the learned potential PET-OMATPES, at its own relaxed structure and not DFT's run on orthorhombic RbPbBiUO7 (Imma, orthorhombic) finished: mean atomic volume of the MLFF-optimized structure = 16.44 A^3/atom, MLIP formation energy (MLIP-relaxed structures) = -2.070 eV atom⁻¹, energy relative to competing phases from a machine-learning potential at its own optimized geometries = 44 meV atom⁻¹